DFT results

## gaseous WSF3⁻, singlet, anion of: trifluorosulfidotungsten
ωB97X-D3(BJ) results
largest F–W–S bond angle: 154 degrees